First-principles data

## Gd,Sc-codoped polar orthorhombic (Pca2_1) HfO₂ with Gd on 6.25% and Sc on 6.25% of the cation sites and compensating vacancies on 3.12% of the O sites, zero stress, single Hf₂₈Gd₂Sc₂O₆₂ SQS cell, homogeneous polarization switching with polar and spacer layers interchanged
LDA results
remark: the same calculation in r2SCAN+rVV10 missed its lab check; real films switch at far lower fields
homogeneous-switching coercive field from the path's steepest slope, forward: 8.9 MV/cm
intrinsic Ec from the steepest slope of the path (backward): 7.2 MV/cm

## vacancy-compensated Sc-doped Pca2₁ HfO₂, Sc on 12.5% of cation sites and vacancies on 3.12% of O sites, cell relaxed to zero stress, single Hf₂₈Sc₄O₆₂ SQS, all units switched together via the tetragonal structure
LDA results
remark: the same calculation in r2SCAN+rVV10 missed its lab check; real films switch at far lower fields
homogeneous-switching coercive field from the path's steepest slope, forward: 12.5 MV/cm
intrinsic Ec from the steepest slope of the path (backward): 7.9 MV/cm

## Sc,Ta-codoped polar orthorhombic ZrO₂ (Pca2₁) with 6.25% Sc and 6.25% Ta on the cation sites, cell relaxed to zero stress, single Zr₂₈Sc₂Ta₂O₆₄ SQS, all units switched together via the tetragonal structure
PBEsol results
remark: the same calculation in r2SCAN+rVV10 missed its lab check; real films switch at far lower fields
homogeneous-switching coercive field from the path's steepest slope, forward: 11.0 MV/cm
intrinsic Ec from the steepest slope of the path (backward): 12.0 MV/cm

## polar orthorhombic (Pca21) ZrO2 with Gd on 6.25% of the cation sites and compensating vacancies on 1.56% of the O sites, (111) film at -1% biaxial strain, one quasi-random Zr30Gd2O63 cell, uniform polarization reversal with oxygen crossing the cation planes, through Pbcm
PBEsol results
remark: the same calculation in r2SCAN+rVV10 missed its lab check; real films switch at far lower fields
homogeneous-switching coercive field from the path's steepest slope, forward: 15.8 MV/cm
intrinsic Ec from the steepest slope of the path (backward): 14.2 MV/cm

## w-AlN, (0001)-oriented film at 0% epitaxial strain, biaxial, uniform switching through the hexagonal layered (h-BN-type) phase
r2SCAN results
remark: the same calculation in r2SCAN+rVV10 missed its lab check; real films switch at far lower fields
homogeneous-switching coercive field from the path's steepest slope, forward: 40.5 MV/cm
intrinsic Ec from the steepest slope of the path (backward): 40.2 MV/cm

## vacancy-compensated Y-doped Pca2₁ Hf₀.₅Zr₀.₅O₂, Y on 6.25% of cation sites and vacancies on 1.56% of O sites, zero stress, single Hf₁₅Zr₁₅Y₂O₆₃ SQS cell, homogeneous polarization switching with polar and spacer layers interchanged
r2SCAN results
remark: the same calculation in r2SCAN+rVV10 missed its lab check; real films switch at far lower fields
homogeneous-switching coercive field from the path's steepest slope, forward: 10.7 MV/cm
intrinsic Ec from the steepest slope of the path (backward): 8.5 MV/cm

## Y-doped wurtzite GaN with Y on 4.17% of cation sites, cell relaxed to zero stress, single Ga₄₆Y₂N₄₈ SQS, all units switched together via the layered hexagonal phase
r2SCAN results
remark: the same calculation in r2SCAN+rVV10 missed its lab check; real films switch at far lower fields
homogeneous-switching coercive field from the path's steepest slope, forward: 37.3 MV/cm
intrinsic Ec from the steepest slope of the path (backward): 37.3 MV/cm

## vacancy-compensated Ca-doped Pca2₁ ZrO₂, Ca on 3.12% of cation sites and vacancies on 1.56% of O sites, ε = +2% (biaxial), (001) film, Zr₃₁CaO₆₃ SQS supercell, uniform P reversal, oxygen moving across the cation planes via a Pbcm structure
r2SCAN+rVV10 results
remark: this method missed its lab check; real films switch at far lower fields
homogeneous-switching coercive field from the path's steepest slope, forward: 14.2 MV/cm
intrinsic Ec from the steepest slope of the path (backward): 14.2 MV/cm

## Hf₀.₅Zr₀.₅O₂ (Pca2₁), ε = +3% (biaxial), (111) film, Hf₁₆Zr₁₆O₆₄ SQS supercell, uniform P reversal, oxygen moving across the cation planes via a Pbcm structure
PBEsol results
remark: the same calculation in r2SCAN+rVV10 missed its lab check; real films switch at far lower fields
homogeneous-switching coercive field from the path's steepest slope, forward: 16.6 MV/cm
intrinsic Ec from the steepest slope of the path (backward): 16.6 MV/cm

## B-doped wurtzite AlN with B on 6.25% of cation sites, cell relaxed to zero stress, single Al₄₅B₃N₄₈ SQS, all units switched together via the layered hexagonal phase
r2SCAN results
remark: the same calculation in r2SCAN+rVV10 missed its lab check; real films switch at far lower fields
homogeneous-switching coercive field from the path's steepest slope, forward: 34.2 MV/cm
intrinsic Ec from the steepest slope of the path (backward): 34.2 MV/cm

## vacancy-compensated Al-doped Pca2₁ HfO₂, Al on 6.25% of cation sites and vacancies on 1.56% of O sites, Hf₃₀Al₂O₆₃ SQS (one configuration), (111) film strained biaxially by -2%, collective polarization reversal, o-t-o path
LDA results
remark: the same calculation in r2SCAN+rVV10 missed its lab check; the polar phase is strongly distorted; the tetragonal structure is distorted; real films switch at far lower fields
homogeneous-switching coercive field from the path's steepest slope, forward: 19.2 MV/cm
intrinsic Ec from the steepest slope of the path (backward): 8.3 MV/cm

## In-doped wurtzite Ga₀.₇₅Sc₀.₂₅N with In on 4.17% of cation sites, cell relaxed to zero stress, single Ga₃₄Sc₁₂In₂N₄₈ SQS, all units switched together via the layered hexagonal phase
PBEsol results
remark: the same calculation in r2SCAN+rVV10 missed its lab check; real films switch at far lower fields
homogeneous-switching coercive field from the path's steepest slope, forward: 23.4 MV/cm
intrinsic Ec from the steepest slope of the path (backward): 23.4 MV/cm

## vacancy-compensated Y-doped Pca2₁ ZrO₂, Y on 6.25% of cation sites and vacancies on 1.56% of O sites, biaxially strained (+1%) (001) film, single Zr₃₀Y₂O₆₃ SQS, coherent polarization reversal by exchange of the polar and nonpolar spacer layers
r2SCAN+rVV10 results
remark: this method missed its lab check; real films switch at far lower fields
homogeneous-switching coercive field from the path's steepest slope, forward: 13.7 MV/cm
intrinsic Ec from the steepest slope of the path (backward): 33.3 MV/cm

## wurtzite AlN with La on 4.17% of the cation sites, stress-free, one quasi-random Al46La2N48 cell, uniform polarization reversal through the layered hexagonal structure
LDA results
remark: the same calculation in r2SCAN+rVV10 missed its lab check; real films switch at far lower fields
homogeneous-switching coercive field from the path's steepest slope, forward: 29.0 MV/cm
intrinsic Ec from the steepest slope of the path (backward): 28.9 MV/cm

## Pca2_1 ZrO₂:Si with 3.12% Si on the cation sublattice and 3.12% uncompensated O vacancies on the O sublattice, cell relaxed to zero stress, single Zr₃₁SiO₆₂ SQS, all units switched together via the tetragonal structure
PBEsol results
remark: the same calculation in r2SCAN+rVV10 missed its lab check; real films switch at far lower fields
homogeneous-switching coercive field from the path's steepest slope, forward: 9.2 MV/cm
intrinsic Ec from the steepest slope of the path (backward): 7.3 MV/cm

## Hf₀.₅Zr₀.₅O₂:Te (Pca2₁, Te on 3.12% of cation sites), zero stress, single Zr₁₆Hf₁₅TeO₆₄ SQS cell, homogeneous polarization switching with polar and spacer layers interchanged
PBEsol results
remark: the same calculation in r2SCAN+rVV10 missed its lab check; another path to the same state is lower; real films switch at far lower fields
homogeneous-switching coercive field from the path's steepest slope, forward: 15.9 MV/cm
intrinsic Ec from the steepest slope of the path (backward): 16.0 MV/cm

## wurtzite AlN with Mg on 16.7% of the cation sites and Ta on 8.33% of the cation sites, (0001) film at -3% biaxial strain, one quasi-random Al36Mg8Ta4N48 cell, uniform polarization reversal through the layered hexagonal structure
r2SCAN results
remark: the same calculation in r2SCAN+rVV10 missed its lab check; real films switch at far lower fields
homogeneous-switching coercive field from the path's steepest slope, forward: 44.4 MV/cm
intrinsic Ec from the steepest slope of the path (backward): 42.5 MV/cm

## HfO₂:Ce (Pca2₁, Ce on 12.5% of cation sites), zero stress, single Hf₂₈Ce₄O₆₄ SQS cell, homogeneous polarization switching with polar and spacer layers interchanged
r2SCAN+rVV10 results
remark: this method missed its lab check; another path to the same state is lower; real films switch at far lower fields
homogeneous-switching coercive field from the path's steepest slope, forward: 15.2 MV/cm
intrinsic Ec from the steepest slope of the path (backward): 14.4 MV/cm

## vacancy-compensated La-doped Pca2₁ Hf₀.₅Zr₀.₅O₂, La on 6.25% of cation sites and vacancies on 1.56% of O sites, ε = -2% (biaxial), (111) film, Hf₁₅Zr₁₅La₂O₆₃ SQS supercell, uniform P reversal, oxygen moving across the cation planes via a Pbcm structure
r2SCAN+rVV10 results
remark: this method missed its lab check; real films switch at far lower fields
homogeneous-switching coercive field from the path's steepest slope, forward: 14.6 MV/cm
intrinsic Ec from the steepest slope of the path (backward): 14.5 MV/cm

## La-doped wurtzite Al₀.₆₇Sc₀.₃₃N with La on 16.7% of cation sites, film orientation (0001), biaxial strain +1%, one Al₂₄Sc₁₆La₈N₄₈ SQS, switching path: uniform, via layered hexagonal
PBEsol results
remark: the same calculation in r2SCAN+rVV10 missed its lab check; real films switch at far lower fields
homogeneous-switching coercive field from the path's steepest slope, forward: 18.7 MV/cm
intrinsic Ec from the steepest slope of the path (backward): 23.3 MV/cm

## wurtzite GaN with La on 8.33% of the cation sites, stress-free, one quasi-random Ga44La4N48 cell, uniform polarization reversal through the layered hexagonal structure
PBEsol results
remark: the same calculation in r2SCAN+rVV10 missed its lab check; real films switch at far lower fields
homogeneous-switching coercive field from the path's steepest slope, forward: 34.9 MV/cm
intrinsic Ec from the steepest slope of the path (backward): 34.9 MV/cm

## wurtzite AlN doped with Zn on 6.25% of cation sites and charge-compensated by vacancies on 2.08% of the N sites, cell relaxed to zero stress, single Al₄₅Zn₃N₄₇ SQS, all units switched together via the layered hexagonal phase
PBEsol results
remark: the same calculation in r2SCAN+rVV10 missed its lab check; real films switch at far lower fields
homogeneous-switching coercive field from the path's steepest slope, forward: 25.0 MV/cm
intrinsic Ec from the steepest slope of the path (backward): 24.8 MV/cm

## vacancy-compensated Sc-doped Pca2₁ Hf₀.₅Zr₀.₅O₂, Sc on 6.25% of cation sites and vacancies on 1.56% of O sites, ε = -2% (biaxial), (001) film, Hf₁₅Zr₁₅Sc₂O₆₃ SQS supercell, uniform P reversal, oxygen moving across the cation planes via a Pbcm structure
PBEsol results
remark: the same calculation in r2SCAN+rVV10 missed its lab check; real films switch at far lower fields
homogeneous-switching coercive field from the path's steepest slope, forward: 19.1 MV/cm
intrinsic Ec from the steepest slope of the path (backward): 19.6 MV/cm

## ZrO₂:Ge (Pca2₁, Ge on 6.25% of cation sites), ε = 0% (biaxial), (001) film, Zr₃₀Ge₂O₆₄ SQS supercell, uniform P reversal, oxygen moving across the cation planes via a Pbcm structure
PBEsol results
remark: the same calculation in r2SCAN+rVV10 missed its lab check; real films switch at far lower fields
homogeneous-switching coercive field from the path's steepest slope, forward: 17.2 MV/cm
intrinsic Ec from the steepest slope of the path (backward): 17.2 MV/cm